Calculated properties

rev-vdW-DF2 predicts that adsorbed Ni(CH$_{3}$CH(CH$_{3}$)NC(CH$_{3}$)NC(CH$_{3}$)CH$_{3}$) fragment on the Al-terminated (100) facet of NiAl has a d$_{min}$(Ni–Al), adsorbate Ni to surface Al of 2.34 Å, a minimum Ni-Ni bond length between adsorbate and surface of 2.65 Å, a d$_{min}$(C–Al), adsorbate C to surface Al of 2.08 Å, a d$_{min}$(N–Al), adsorbate N to surface Al of 1.95 Å, a longest C-C bond length in the adsorbate of 1.54 Å and a r$_{max}$(C–N), adsorbate-internal bonds of 1.50 Å.